Calculated properties

Formula; Space group; Theory; Volume [Å3/atom]
Ag2GaAlTe4; I-42m; r2SCAN+rVV10; 30.2
Sc20Zr7N26; Fm-3m; r²SCAN; 11.8
Si₅TaW₂; P4/mmm, #123; r²SCAN; 13.9
Co₃O₆Y; C2/c, #15; r²SCAN; 10.7